Simulation summary

largely disordered Ti₃Ca/HfO₂ stack
functional: r²SCAN
remark: a learned potential made the glass
work function of the parted electrode: 3.174 eV
unrelaxed work of separation: 4.473 J/m²

Zn₀.₃₁₂₅Hg₀.₆₈₇₅Se/CdTe₀.₂₅S₀.₇₅, (001) orientation, at the in-plane lattice constant of GaSb
functional: HSE06+SOC
electron barrier from the first layer into the second: 0.823 eV
hole barrier from the first layer into the second: 0.280 eV
theoretical first layer's gap: 0.301 eV
theoretical second layer's gap: 1.404 eV

NbAs (103) on top of WC (101̄0)
functional: r²SCAN+rVV10
work of separation: 2.43 J/m²
shortest distance across: 1.91 Å
contact potential: -0.55 eV

WSeTe/PdS₂ van der Waals heterostructure
functional: HSE06 with r²SCAN's spin-orbit shift
theoretical lower sheet's gap: 2.214 eV
theoretical upper sheet's gap: 1.493 eV

HfRu/ZrO₂ stack
functional: r²SCAN
remark: a learned potential made the glass
work function of the parted electrode: 3.700 eV
unrelaxed work of separation: 3.704 J/m²

W₀.₅Mo₀.₅S₂/GeSe van der Waals heterostructure
functional: r²SCAN+rVV10
binding energy: 19.49 meV/Å²
spacing: 3.299 Å
interface dipole: 0.048 eV

a-SiO₂/mostly crystalline HfO₂ interface with a 75/25 Ag/Be mixed-oxide layer
functional: r²SCAN with HSE06's opening
remark: a learned potential made the glass
theoretical slab gap: 3.265 eV

Sc₃In contact on Si (111)
functional: r²SCAN with HSE06 band edges
remark: this method failed its lab check
electron barrier: 0.25 eV
hole barrier: 0.87 eV